When Ba3Zn3SbAs2H3 [R3] is calculated with PET-OMAD-S (machine-learned potential), the bulk modulus is 47 GPa.